Within BEEF-vdW, Ti2VSi2 (space group P4/mbm) (+1% uniaxial strain along [110], other dimensions held) is found to have a N(E) within ~0.2 eV of E_F of 0.576 states/eV per atom, an elastic strain energy of 1.387 meV/atom and a uniaxial stress σ (positive in tension) of 3.116 GPa. La4SnGe3 (space group Cm, No. 8) (-3% isotropic strain within the (010) plane) was studied in TASK, where its N(E) within ~0.2 eV of E_F equals 0.779 states/eV per atom. Within PBEsol, Ba2Nb2Se2OF2 (space group I4/mmm) (remark: doubtful) is found to have a N(E) within ~0.2 eV of E_F of 0.472 states/eV per atom. trigonal Ti2C (space group R-3m, No. 166) was studied in HSE06, where its N(E) within ~0.2 eV of E_F equals 0.506 states/eV per atom and its ⟨v_F⟩ equals 3.704 10⁵ m/s. VFe3Se4 (space group P-43m, No. 215) was studied in PBEsol, where its N(E) within ~0.2 eV of E_F equals 0.971 states/eV per atom, its near-E_F spin polarization equals -68.20 %, its Voigt–Reuss–Hill shear modulus equals 9.64 GPa, its Hill-averaged Young's modulus equals 26.21 GPa, its C11 equals 59.99 GPa and its C12 equals 16.58 GPa. Within LDA, TaPt2S2Se4 (space group P3m1, No. 156) is found to have a N(E) within ~0.2 eV of E_F of 0.278 states/eV per atom. Within revTPSS, CoPtSi (space group F-43m, No. 216) (lattice fixed to that of IrPtSi) is found to have a N(E) within ~0.2 eV of E_F of 0.558 states/eV per atom, a ⟨v_F⟩ of 5.380 10⁵ m/s and a largest single-site spin moment (m_max) of 0.000 Bohr magnetons. Within r2SCAN, Ir2Ag5 (space group C2/m) is found to have a N(E) within ~0.2 eV of E_F of 0.729 states/eV per atom. Ni3PtAl4 (space group Pmmm) was studied in N12, where its N(E) within ~0.2 eV of E_F equals 0.363 states/eV per atom. Within SCAN, Pt2CdZn (space group Pmmm, No. 47) is found to have a N(E) within ~0.2 eV of E_F of 0.232 states/eV per atom and a ⟨v_F⟩ of 10.39 10⁵ m/s.